Calculated properties

r²SCAN run on K₂Be₂MnS₄ in I222, No. 23 finished: crystallographic density Dx = 2.56 g/cm^3, energy relative to the most stable decomposition products = 52 meV atom⁻¹, cohesive energy = 3.96 eV/atom